- cubic Li₇MgCu₄Ge₃Si (P4̄3m, cubic): r²SCAN+rVV10 volume 12.9 Å3/atom
- spinel CdAl2O4 (Fd-3m): HSE06 hybrid DFT electron density-of-states effective mass (HSE06) 0.34 mₑ, HSE06 Fermi surface complexity factor for electrons 1, HSE06 electron effective mass along the lightest direction 0.35 mₑ, HSE06 electron effective mass along the heaviest direction 0.35 mₑ, assured HSE06 conduction-band complexity factor 1, assured DOS mass md* for electrons from HSE06 0.34 mₑ
- cubic Ti₄O₃N (Pm3̄m, cubic): r2SCAN meta-GGA theoretical density 5.44 g/cc, ΔE vs. competing phases 207 meV atom⁻¹, cohesive energy 6.39 eV per atom, electronic density of states at the Fermi level N(EF) 0.58 per eV per atom
- rhombohedral Ti₇Si₄N₁₃ (R3̄m, rhombohedral): r2SCAN meta-GGA ΔE vs. competing phases 71 meV atom⁻¹, cohesive energy 6.32 eV per atom, electronic density of states at the Fermi level N(EF) 0.18 per eV per atom
- tetragonal ThBiSb (I4/mmm, tetragonal): r²SCAN, intrinsic part, bands filled at 300 K spin-Hall conductivity (SHC) at the r²SCAN level 105 ħ/e S/cm, r2SCAN spin Hall conductivity with spin polarization parallel to the spin current 428 ħ/e S/cm
- orthorhombic FeAsP (Pmn2₁, orthorhombic): r2SCAN meta-GGA total magnetic moment per atom 0.00 Bohr magnetons per atom
- monoclinic Mg₁₂HfV₄O₁₈ (P2/m, monoclinic): r²SCAN+U total magnetic moment per atom 0.00 Bohr magnetons per atom
- hexagonal Mg₂W₃O₈ (P6₃mc, hexagonal), temperature: 300: r2SCAN meta-GGA lattice thermal conductivity along the c axis at 300 K (BTE, r2SCAN) 11.28 W/(m·K)
- (SF3)(BF4) (P213), element: S: BSE on r²SCAN redshift of the first sulfur K-edge peak from the conduction band onset by the Bethe-Salpeter equation 7.6 eV, sulfur K-edge XANES linear dichroic signal 0.00 Mb
- AlB2-type DyGa₂, element: Ga: r²SCAN, harmonic RMS displacement of Ga along one axis at 298 K (r2SCAN) 0.102 Å
- monoclinic InGeSiP (Cc, monoclinic): r²SCAN+rVV10 compression modulus 76 GPa
- tetragonal Mg₄MnO₅ (I4/mmm, tetragonal), temperature: 300, grain: 20: Boltzmann equation in PET-OMat, on a structure that the potential relaxed and DFT didn't mean lattice thermal conductivity κL at 300 K (BTE, machine learning potential) 15.63 W/(m·K), κph at 300 K along the most thermally conductive direction, from the BTE using a machine learning potential (MLP) 17.49 W/(m·K), κL along the lowest-κ direction at 300 K (MLIP, BTE) 11.92 W/(m·K), MLIP-based Boltzmann-transport lattice thermal conductivity anisotropy (highest/lowest direction) at 300 K 1.47, directionally averaged lattice thermal conductivity κL of the isotopically pure crystal at 300 K from the phonon BTE with an ML potential 16.02 W/(m·K), average phonon linewidth-to-frequency ratio at 300 K from the Boltzmann transport equation with a machine-learned interatomic potential 1.91 %
- Sr5V3O13 (P-3): HSE06 hybrid DFT calculated smallest valence-to-conduction band separation at the same k-point 3.84 eV
- trigonal Sc₄Te₃I₂ (P3̄m1, trigonal): vdW-DF-cx volume 27.5 Å3/atom
- monoclinic Sr₂PaP₃ (C2/m, monoclinic): r²SCAN, of the electrons alone, at long wavelengths optical birefringence 0.280, refractive index (RI) 3.147
- rhombohedral SnGeTe₂ (R3m, rhombohedral), temperature: 300: r²SCAN+rVV10 lattice contribution to the thermal conductivity at 300 K, maximized over direction (Boltzmann equation, r2SCAN functional) 2.01 W/(m·K), lattice contribution to the thermal conductivity at 300 K (directional average, single isotope per element, r2SCAN + BTE) 1.83 W/(m·K), τ_4ph⁻¹/τ_tot⁻¹ for heat-carrying modes (r2SCAN-BTE, T = 300 K) 17.1 %, phonon mean free path at 50% cumulative lattice thermal conductivity at 300 K (BTE, r2SCAN) 7.3 nm, lattice thermal conductivity κa at 300 K from r2SCAN BTE calculations 2.01 W/(m·K), κ_lat,b (300 K, BTE, r2SCAN) 2.01 W/(m·K)
- ScSbTe3 (Pnma): HSE06+D3 volume 30.0 Å3/atom
- TlRaO3 (Pm-3m): r²SCAN, at 300 K with vibrations V(300 K) from r2SCAN with phonon contributions 16.63 Å3/atom
- hexagonal LiCaSn(101̄1) slab (P6̄m2, hexagonal): r2SCAN meta-GGA E_surf 0.74 J/m²
- rhombohedral B₆P (R3̄m, rhombohedral): a fit to the RPA's screening (on r²SCAN's bands) reciprocal screening length 1.45 Å⁻¹
- Cu8GeS6 (Pmn21), (110) surface: r2SCAN meta-GGA ionization potential (IP) 5.13 eV
- monoclinic Hg₂WO₄ (C2/c, monoclinic), temperature: 300: r²SCAN+U+rVV10 lattice thermal conductivity along the most conductive direction at 300 K (BTE, r2SCAN+U) 4.07 W/(m·K), average lattice thermal conductivity of the isotopically pure crystal at 300 K (BTE, r2SCAN+U) 2.29 W/(m·K), four-phonon contribution to the total scattering rate of heat-carrying phonons at 300 K (BTE, r2SCAN+U) 18.2 %, mean free path at which the normalized cumulative κph reaches 0.5 at 300 K in r²SCAN+U BTE calculations 20.7 nm, κL along a at 300 K (BTE, r2SCAN+U) 2.29 W/(m·K), b-axis κL at 300 K from the phonon BTE with r2SCAN+U 1.00 W/(m·K)
- MgNiO2 (I41/amd): r²SCAN+U total magnetic moment per atom 0.00 Bohr magnetons per atom
- cubic K₂Sn₂S₃ (I2₁3, cubic): HSE06 hybrid DFT calculated smallest valence-to-conduction band separation at the same k-point 1.61 eV
- antifluorite Ir₂P: phonons alone in PBEsol, at 300 K, with spin-orbit coupling phonon-limited electrical resistivity at 300 K including spin-orbit coupling 6.06 micro-ohm cm, electron mean free path λ at 300 K (with SOC) 15.9 nm
- trigonal Rh₁₁VO₁₈ (P3̄, trigonal): Meep, on r²SCAN+U with the gap of HSE06 extinction ratio of the wire grid at 365 nm 37.1 dB, transmittance of the wire-grid polariser at a wavelength of 365 nm 59 %
- orthorhombic K₅InS₄ (Pbca, orthorhombic): HSE06 hybrid DFT calculated band gap 3.30 eV
- monoclinic In₄S₃ (C2/m, monoclinic), temperature: 900, bands: hse06, carriers: holes, doping: 19: strained cells' stresses (r²SCAN) longitudinal elastic constant supplied to AMSET 21 GPa
- rhombohedral Ni₄Be₄P (R3m, rhombohedral): DFT (PBEsol) shear modulus μ 91 GPa, Young's modulus E 234 GPa
- tetragonal ScAl₇P₈ (P4̄m2, tetragonal): r²SCANh theoretical density 2.37 g/cc, ΔE vs. competing phases 90 meV atom⁻¹
- Cu2MgSiSe4 (Pmn21): HSE06 hybrid DFT heat of formation -0.69 eV per atom
- cubic TmRhTe (F4̄3m, cubic): r²SCAN+rVV10 theoretical density 10.12 g/cc, ΔE vs. competing phases -79 meV atom⁻¹